First-principles data

We ran r²SCAN ΔSCF on r²SCAN+rVV10 geometries on a surface O atom (bonded to H and 2 La, and to Si of the adsorbate; donating an H bond to O; 0.2 Å above the adsorbate-free surface's top heavy atom) beside the adsorbed product of the step O-H* + Si2Cl6 → O-Si(SiCl3)Cl2* + HCl (SiCl3 = trichlorosilyl) on hydroxylated hexagonal La2O3(0001) (10.0 OH/nm²) (0.83 nm⁻² coverage) (remark: its lab check passed, but had no case like this; one of several forms of this termination; the surface is metastable, as it has a lower form; the product may have lower forms; a little less sure, as it converged slowly) and found that its O 1s binding energy (referenced to the vacuum level of the adsorbate-free surface, calibrated to one measured line) is 535.33 eV.

We ran PBEsol ΔSCF on r²SCAN+rVV10 geometries on an O atom (in C6H18N3O3Zr; bonded to H and O; donating an H bond to O) of the adsorbed product of the step O-Zr(NMe2)3* + O3 → O-Zr(NMe2)2(NMeCH2-OOOH)* (earlier: Zr(NMe2)4 binds at O-H and loses NMe2 as HNMe2) on (101) surface of α-cristobalite SiO2 with a single-silanol density of 4.9 nm⁻² (0.61 nm⁻² coverage) (remark: its lab check passed, but had no case like this; the product may have lower forms; less sure, as electrons probably drifted into a level that the hole pulls down) and found that its O 1s binding energy (referenced to the vacuum level of the adsorbate-free surface, calibrated to one measured line) is 539.23 eV and its O 1s relative binding energy (substrate line set to zero) is 1.29 eV.